Calculated properties

At the r²SCAN level, AgHg3SbO6 [R-3c] shows a highest LO frequency of the IR-active modes of 661 cm⁻¹.
At the r²SCAN level, CaTeO4 [Pbcn] shows a highest LO frequency of the IR-active modes of 803 cm⁻¹.
According to r²SCAN and r²SCAN+rVV10, ordered Ba0.2Sr0.8S [Immm] has a highest LO frequency of the IR-active modes of 289 cm⁻¹.
According to r²SCAN+U and HSE06, SrMnSeO6 [P312] has a highest LO frequency of the IR-active modes of 746 cm⁻¹.
At the r²SCAN+U and HSE06 level, Sr4CoSbO8 [Cmmm] (remark: has imaginary modes) shows a highest LO frequency of the IR-active modes of 747 cm⁻¹.
At the r²SCAN level, SrBiO2(NO3) [Cm] shows a highest LO frequency of the IR-active modes of 1490 cm⁻¹.
According to r²SCAN, TmNbO4 [C2/c] has a highest LO frequency of the IR-active modes of 846 cm⁻¹.
At the r²SCAN+U and HSE06 level, KFeF4 [Cmcm] shows a highest LO frequency of the IR-active modes of 635 cm⁻¹.
At the r²SCAN level, Na5Nd4Si4O16F [I-4] shows a highest LO frequency of the IR-active modes of 1031 cm⁻¹.
According to r²SCAN, CaCuAs [P63/mmc] has a highest LO frequency of the IR-active modes of 243 cm⁻¹.
According to r²SCAN, Ruddlesden-Popper Sr2TiO4 [I4/mmm] has a highest LO frequency of the IR-active modes of 727 cm⁻¹.
According to r²SCAN and r²SCAN+rVV10, CH4LiN3 [P21/c] has a highest LO frequency of the IR-active modes of 3472 cm⁻¹.
According to r²SCAN, SrGa2O4 [P21] has a highest LO frequency of the IR-active modes of 801 cm⁻¹.
According to r²SCAN+U and HSE06, Zr11VO24 [Pmm2] has a highest LO frequency of the IR-active modes of 790 cm⁻¹.
According to r²SCAN, GeNb2O6 [R3] has a highest LO frequency of the IR-active modes of 959 cm⁻¹.
At the r²SCAN level, CsMgH3 [R-3m] shows a highest LO frequency of the IR-active modes of 1205 cm⁻¹.
At the r²SCAN level, Mg3Ga2S6 [R3] shows a highest LO frequency of the IR-active modes of 441 cm⁻¹.
At the r²SCAN level, CaNbO2N [Pmc21] shows a highest LO frequency of the IR-active modes of 984 cm⁻¹.
According to r²SCAN, HfSn(BO3)2 [R-3] has a highest LO frequency of the IR-active modes of 1364 cm⁻¹.
At the r²SCAN+U and PBEsol+U level, Ag2FeAlO4 [P-3m1] shows a highest LO frequency of the IR-active modes of 768 cm⁻¹.
According to r²SCAN, Tl2TiGe3O9 [P63/m] has a highest LO frequency of the IR-active modes of 892 cm⁻¹.
At the r²SCAN level, Ba3Sc2O6 [I4/mmm] shows a highest LO frequency of the IR-active modes of 681 cm⁻¹.
At the r²SCAN and r²SCAN+rVV10 level, Ag4ZrSe4 [I-42m] shows a highest LO frequency of the IR-active modes of 279 cm⁻¹.
According to r²SCAN, Li4TeO5 [P-1] has a highest LO frequency of the IR-active modes of 797 cm⁻¹.
According to r²SCAN and r²SCAN+rVV10, CaHPO4·2H2O [Cc] has a highest LO frequency of the IR-active modes of 3637 cm⁻¹.
At the r²SCAN level, Sr3MgPtO6 [R-3c] shows a highest LO frequency of the IR-active modes of 658 cm⁻¹.
According to r²SCAN and r²SCAN+rVV10, AgCuAl2Te4 [I-4] has a highest LO frequency of the IR-active modes of 331 cm⁻¹.
At the r²SCAN and HSE06 level, SrN [C2/m] shows a highest LO frequency of the IR-active modes of 450 cm⁻¹.
At the r²SCAN level, NaNbS2 [P63/mmc] shows a highest LO frequency of the IR-active modes of 417 cm⁻¹.
According to r²SCAN, CsBF4 [Pnma] has a highest LO frequency of the IR-active modes of 1154 cm⁻¹.
At the r²SCAN and r²SCAN+rVV10 level, Sr6Se5 [C2/m] shows a highest LO frequency of the IR-active modes of 188 cm⁻¹.
At the PBEsol+U level, ordered Ba0.5Sr0.5Fe2O4 [P-31m] shows a highest LO frequency of the IR-active modes of 817 cm⁻¹.